First-principles data

With PBEsol, we obtain for IrPtNi3Al5 (No. 99) (+2.4% biaxial strain in the (001) plane) an average volume per atom of 12.8 Å³ per atom. With SevenNet-0 (machine-learned potential), we obtain for argyrodite Li6PO5Br (+1% biaxial strain in the (001) plane) an elastic strain energy of 0.711 meV/atom and an average in-plane normal stress (+ tensile, − compressive) of 0.990 GPa. With PBE0, we obtain for BaSrCl4 (P4/mmm) a calculated Eg of 7.15 eV. With PBEsol, we obtain for Au3GaSbBi (No. 11) (on the lattice of Au3InSbBi) an average distance from each atom to its closest neighbor of 2.717 Å and an avg. NN distance at the Ga site (5 neighbors) of 2.680 Å. Calculations on Ag2GeS3 (No. 36) with r2SCAN yield an E_f of -0.30 eV per atom. Measurements on Ag2GeS3 (Cmc21) find a formation enthalpy of -198 kJ/mol, or -0.342 eV/atom (298 K, EMF). Calculations on RbCuSe (P63/mmc) with r2SCAN yield a me* of 0.12 m₀. With PBEsol, we obtain for ordered Ga0.4Sc0.6N (No. 12) an average volume per atom of 10.5 Å³ per atom. Calculations on CaAl2Te4 (I422) (+3% biaxial strain in the (110) plane, other dimensions held) with r2SCAN yield a harmonic average of the effective mass of holes over crystal directions of 0.552 m₀, an elastic strain energy of 13.26 meV/atom and an average in-plane normal stress (+ tensile, − compressive) of 2.082 GPa.